Calculated properties

r2SCAN gives SrAuSF in P4/nmm, No. 129 (remark: without LO-TO splitting) a highest optical phonon frequency at Γ of 310 cm-1. PBEsol gives ordered CaTe0.2Se0.8 in Immm, No. 71 a lowest zone-centre optic mode frequency (negative when imaginary) of 65.62 cm-1. HSE06 predicts that Li2PbSe3 (lithium lead selenide) in Imm2, No. 44 has a calculated min. direct gap of 1.419 eV. r2SCAN predicts that MoPdNi2Ge2 in P4mm (-1.5% uniaxial strain along [001]) has a lowest zone-centre optic mode frequency (negative when imaginary) of 98.77 cm-1. r2SCAN gives Zr3GeO8 in I-42m, No. 121 (applied [001]–[110] shear of +2.25%) an ε(0) of 23. PBEsol gives NaICl in P1 a cell volume per atom of 32 Å³/atom. r2SCAN predicts that Mn3FeNi2 intermetallic in P4/mmm, No. 123 has a density of states within about 0.2 eV of the Fermi energy of 0.431 states/eV per atom, a spin polarization around the Fermi energy of -33.17 % and a max. atomic spin moment m_s of 3.775 Bohr magnetons. HSE06 predicts that RbTlBa2Cl6 (rubidium thallium barium chloride) in R3, No. 146 has a calculated bandgap of 5.7 eV. LDA gives ScB4N5 in I-4m2, No. 119 a cell volume per atom of 7 Å³/atom. PBEsol predicts that InHI in Immm, No. 71 (remark: doubtful) has a lowest zone-centre optic mode frequency (negative when imaginary) of 25.59 cm-1. optB88-vdW predicts that CaLaCd2 intermetallic in Fm-3m, No. 225 has a formation energy per atom of -0.4 eV atom⁻¹. GW (G0W0 from PBEsol) gives Cu3Au-type HfPt3 a density of states within about 0.2 eV of the Fermi energy of 0.050 states/eV per atom. r2SCAN gives CdPb3Se2STe in Cm, No. 8 a cell volume per atom of 32 Å³/atom. GAM predicts that ordered In0.2Ga0.6Al0.2Sb in R3m, No. 160 ((0001) in-plane biaxial strain of +2%) (remark: without LO-TO splitting) has a highest optical phonon frequency at Γ of 287 cm-1. r2SCAN gives ordered GaP0.4As0.2Sb0.4 in R3m, No. 160 a formation energy per atom of -0.3 eV atom⁻¹. r2SCAN gives ZrNi2In3 intermetallic in P6/mmm, No. 191 a cell volume per atom of 18 Å³/atom. PBEsol+SOC gives Fe4RuIrAl6 intermetallic in I4/mmm, No. 139 a calculated bandgap of 0.0 eV. SevenNet-0 (machine-learned potential) gives HfPdAgAl intermetallic in F-43m, No. 216 (under 20 GPa pressure) a cell volume per atom of 16 Å³/atom. WC predicts that Hf3GeO8 in Pmmm, No. 47 has a calculated bandgap of 1.5 eV. vdW-DF2 predicts that NaGaSbH in P3m1, No. 156 has a formation energy per atom of -0.3 eV atom⁻¹. r2SCAN gives Sn3GeO8 in Immm a lowest zone-centre optic mode frequency (negative when imaginary) of 104.4 cm-1, a lattice thermal conductivity (κ_xx + κ_yy + κ_zz)/3 at 300 K of 26.21 W/m·K and a κ_l,avg (300 K, no isotope scattering) of 27.28 W/m·K. r²SCAN+D3(BJ) gives Zn4Hf3SnO12 (zinc hafnium tin oxide) in P-1, No. 2 (remark: doubtful: it includes the strain energy of another functional's geometry) a formation energy per atom of -2.6 eV atom⁻¹. HSE06 gives Pb3HgS2Se2 in R3m, No. 160 (remark: without LO-TO splitting) a highest optical phonon frequency at Γ of 229 cm-1. TM predicts that SrCdSi in I-4m2 (on the lattice of SrAgSi) has a density of states within about 0.2 eV of the Fermi energy of 0.510 states/eV per atom. PBEsol gives WSiC2 in Pmc21, No. 26 a θ_D^el of 540.6 K. BEEF-vdW gives MoIr7 in Fm-3m a density of states within about 0.2 eV of the Fermi energy of 0.886 states/eV per atom, a modulus of rigidity (Hill average) of 208.8 GPa, a Young's modulus (Voigt–Reuss–Hill average) of 515.3 GPa, an elastic constant C11 of 545.5 GPa, an elastic constant C12 of 211.8 GPa and an elastic constant C44 of 242.5 GPa. HSE06 gives ordered CsLiCdTe0.5Se1.5 in C2, No. 5 a cell volume per atom of 31 Å³/atom. PBEsol predicts that ordered Ga1.5Al0.5NP in R3m, No. 160 has a cell volume per atom of 15 Å³/atom. PET-OMat-S (machine-learned potential) predicts that InBiS2 (indium bismuth sulfide) in R-3m, No. 166 has a cell volume per atom of 27 Å³/atom. PBEsol gives TaRh2 intermetallic in Cmmm, No. 65 a density of states within about 0.2 eV of the Fermi energy of 0.494 states/eV per atom. LDA predicts that Sr4MgAg intermetallic in P4/mmm, No. 123 (using the Ca4MgAg cell parameters) has a density of states within about 0.2 eV of the Fermi energy of 0.825 states/eV per atom. r2SCAN predicts that Mo2W5 intermetallic in R-3m, No. 166 (using the Ta2W5 cell parameters) has a mean distance to the closest neighbouring atom of 2.768 Å and an average of the 8 shortest interatomic distances from the Mo site of 2.772 Å.